Computed values

Ga₂AlAs₃ (Pm, #6), Te substitutional on As (site 5 of 6), 1 in 12; BLYP; theoretical widest band gap in the vicinity of the Fermi level 0.391 eV; theoretical energy gap between occupied and unoccupied states 0.000 eV
Si2N2O (Cmc21), F substituting for O, 1 in 6; PBE; total spin moment per cell 1 Bohr magnetons; largest single-site spin moment (m_max) 0.151 Bohr magnetons